Calculated properties

r2SCAN+rVV10+SOC gives a (110)-oriented surface of W2IrPt (P4/mmm) (thickness t = 9.6 Å) a theoretical bandgap energy of 0.00 eV.

HSE06 hybrid DFT predicts that a (010)-oriented surface of Cu2SiS3 (Imm2) (thickness t = 10.8 Å) has a theoretical bandgap energy of 1.37 eV. As measured, bulk Cu2SiS3 (phase not stated) has a band gap of 2.56 eV.

HSE06 hybrid DFT predicts that half-Heusler NbCoGe has a theoretical bandgap energy of 1.67 eV.

HISS+SOC gives V4NiPd2 (Cmmm) a theoretical bandgap energy of 0.00 eV.

HISS predicts that a (110)-oriented surface of Sc5Bi4Te (I4/m) (thickness t = 13.2 Å) has a theoretical bandgap energy of 0.00 eV.

HSE06 hybrid DFT predicts that a (001)-oriented surface of Au2Cu3Al2 (C2/m) (thickness t = 12.6 Å) has a theoretical bandgap energy of 0.00 eV.

optB86b-vdW+U+SOC predicts that a sheet of U4O8BrCl3 has a theoretical bandgap energy of 1.92 eV.

SOGGA gives Pt2CuZn (I4/mmm) a theoretical bandgap energy of 0.00 eV.

HSE06 hybrid DFT predicts that a (11-20)-oriented surface of BaLa2Pt (R-3m) (thickness t = 6.3 Å) has a theoretical bandgap energy of 0.00 eV.

HSE06 hybrid DFT gives Ni5PbAs (P4/mmm) a theoretical bandgap energy of 0.00 eV.

HSE06 hybrid DFT predicts that Li2SrSe2 (P-3m1) has a theoretical bandgap energy of 3.83 eV.

SCAN+rVV10 gives a (001)-oriented surface of cerium monoxide (CeO) (Fm-3m) (thickness t = 12.3 Å) a theoretical bandgap energy of 0.00 eV.